CoSiV in F-43m, -2% isotropic strain within the (001) plane
functional: PBEsol
density: 6.086 g/cm³
mean distance to the nearest neighbour: 2.304 Å
shortest distance from Si to its first shell of neighbours: 2.304 Å
longest distance from Si to its first shell of neighbours: 2.304 Å
strain normal to the (001) plane: 1.718 %